{"formula": "the gas-phase reaction SnH3(OEt) → SnH3(OH) + C2H4", "xc": "transition-state theory on CCSD(T)//PBE0-D3(BJ)", "remark": "not checked against measurements", "log10 k∞ (s⁻¹) at 200 °C": -14.9, "log10 k∞ (s⁻¹) at 300 °C": -9.8, "log10 k∞ (s⁻¹) at 400 °C": -6.2}
{"formula": "a 3-layer stack of InSe in AbbA BccB CaaC stacking", "case": "sites lettered from the bottom, anions in capitals", "xc": "HSE06 on r2SCAN+rVV10 geometries", "remark": "not checked against measurements", "vacuum-aligned VBM (top-side vacuum, at fractional distance 0.13 from Γ to M) [eV]": -6.006, "projected weight of the highest-energy valence band state on layer 1 from the bottom [%]": 26, "projected weight of the highest-energy valence band state on layer 2 from the bottom [%]": 49, "projected weight of the highest-energy valence band state on layer 3 from the bottom [%]": 25, "conduction band minimum at Γ relative to the top vacuum level [eV]": -4.373, "fraction of the CBM state localized on layer 1 from the bottom [%]": 28}